Calculated properties

At the rev-vdW-DF2 level, TaI$_5$* on Si-terminated TaSi$_2$(10-12) precovered by N(CH$_3$)$_2$* at 3.9 nm⁻² (1.53 nm² cell) (remark: this method missed its lab check on clean surfaces; an adsorbed state may be short-lived; it may split as it lands) shows a ΔE$_{ads}$ (negative for stable adsorption) of -0.86 eV.
According to ωB97X-D3(BJ), the first-order saddle point on the gas-phase protolysis pathway from Hf(CH$_3$O)$_4$ + PH$_3$ to Hf(CH$_3$O)$_3$(PH$_2$) + CH$_3$OH (singlet path) has a d(H–O) of the forming bond of 1.21 Å and a Mayer's bond order for the nascent hydrogen-oxygen bond of 0.41.
At the DD-PBE0 on HSE06 geometries level, Ag on Zn's site next to a vacancy of O in wurtzite ZnO [P63mc] (charge +2, spin 1/2, about Cs symmetry, nucleus: O with 3 Zn at 1.98 to 2.01 Å and 1 Ag at 2.13 Å, 2.13 Å from the atom with the most spin) shows an isotropic hyperfine interaction with the oxygen-17 nucleus of -55.8 MHz, an anisotropic part b of the ¹⁷O hyperfine interaction (A∥ = a$_{iso}$ + 2b) of -42.4 MHz, a ¹⁷O nuclear quadrupole coupling e²Qq/h of -4.90 MHz and a site spin magnetisation (Voronoi-cell integration) of 0.255 electrons.
At the HSE06 on r²SCAN geometries level, orthorhombic Si$_2$N$_2$O [Cmc2$_1$] (sinoite structure, axes c < b < a, in shear on (100) along [001], other stresses relaxed) (remark: the same calculation in r2SCAN missed its lab check) shows an ideal shear strength τ$_{max}$ (estimated at the strain where the r2SCAN stress peaks) of 19.0 GPa.
According to RPBE on rescaled r²SCAN geometries, a freestanding 0.87-nm-thick (111)-oriented thin film of orthorhombic TiSi$_2$ [Fddd] (with a the shortest axis and c the longest, 14 atomic layers, both faces Si-terminated and cut 0.28 Å above the next Si layer, with 4.4 F atoms/nm² adsorbed in an ordered layer on the top face, 300 K, current along [1-10]) (remark: not checked against measurements; for the clean film: partly reconstructed from the ideal cut) has a ballistic conductance ratio G/G$_{clean}$ (same crystallographic direction) of 0.795.
At the r2SCAN level, Ar trapped at a vacancy of Al in CoAl [Pm-3m] (Ar next to 8 Co and 6 Al) (remark: run without spin, though r2SCAN would give the crystal moments) shows a lowest of the three local vibrational mode energies of Ar (host atoms fixed) of 24 meV, a second-lowest of the three local vibrational mode energies of Ar (host atoms fixed) of 24 meV and a highest vibrational mode energy ħω of Ar (host atoms fixed) of 24 meV.
According to HSE06, the $\mathrm{Ag_{i}}$ defect in α-Al$_2$O$_3$ (charge 0, spin 1/2, about C3 symmetry, nucleus: Al with 3 O at 1.78 Å and 1 Ag at 2.17 Å, with the most spin) (remark: this charge is never the stable one; the isotropic part lacks core polarization) has an aluminum-27 A-tensor principal value closest to zero of 1249 MHz, an intermediate-magnitude principal component of A(²⁷Al) of 1249 MHz and a ²⁷Al principal hyperfine constant A$_{ii}$ (largest in magnitude) of 1356 MHz.
According to PW6B95-D3(BJ)//ωB97X-D3(BJ), the gas-phase protolysis TiCp(OH)2Cl + H2O → TiCp(OH)3 + HCl (remark: the same calculation in ωB97M-V missed its lab check on activation energies; the saddle lies below the separated products) has an activation enthalpy ΔH‡ at 298 K for the singlet pathway from isolated reactants of 24.9 kJ mol⁻¹.
According to PBEsol on HSE06 geometries, the $\mathrm{Re_{Si}}$ defect in alpha-quartz SiO$_2$ [P3$_2$21] (charge 0, spin 1/2, about C2 symmetry, nucleus: O with 1 Si at 1.62 Å and 1 Re at 1.89 Å, 1.89 Å from the atom with the most spin, mean of 2 alike) has an isotropic hyperfine interaction with the oxygen-17 nucleus of -0.40 MHz, an anisotropic part b of the ¹⁷O hyperfine interaction (A∥ = a$_{iso}$ + 2b) of -11.8 MHz, a ¹⁷O nuclear quadrupole coupling e²Qq/h of -4.48 MHz and a site spin magnetisation (Voronoi-cell integration) of 0.078 electrons.
At the ωB97M-V//r²SCAN+rVV10 level, CoCp2 adsorbed on Si(110), with one H on each top Si atom (coverage 0.80 per nm², intact) (remark: not checked against measurements) shows a binding energy to the surface (negative if bound) of -0.46 eV.
At the r²SCAN+rVV10 level, a free-standing (-111) slab of monoclinic (P21/c) Hf$_{0.5}$Zr$_{0.5}$O$_2$ with 6 cation layers (Hf and Zr in alternate planes, with 2 H2O taken up on each face, doped with 1 Ti for Hf per 44 Å² cell, dopants in the outermost cation layer at the face with the higher vacuum level before doping) (remark: not checked against measurements; sensitive to the arrangement of H) shows a vacuum-level shift on doping at the face where the level was initially higher minus that at the face where it was initially lower of 0.12 eV.
According to ωB97X-D3(BJ), the transition state of the gas-phase abstraction Rh(EtCp)(CO)2 + Br → Rh(cyclo[C(CHCH3)CHCHCHCH])(CO)2 + HBr (doublet path) has an imag. freq. (abs. value) of 921 cm^-1, a total Hirshfeld charge of the reactant 1 fragment of 0.24 e and a fragment spin population of reactant 1 of 0.72.